Simulation summary

formula, space group, functional, calculated band gap [eV]
orthorhombic ordered Cs0.75Li0.25Pb, Cmcm, GGA-PBE, 0.00
orthorhombic Ce6CoSi3, Immm, r²SCAN, 0.00
cubic Li2PbPd, Fm-3m, r²SCAN, 0.00
orthorhombic ClFMg, Pmmn, HSE, 5.90
rhombohedral RbScSe2, R-3m, HSE, 2.29
cubic AlMoTi2, F-43m, GGA-PBE, 0.00
CaCu2Te2, P-3m1, r²SCAN, 1.30
orthorhombic ordered SrMnSb0.5As1.5, Imm2, r²SCAN, 0.10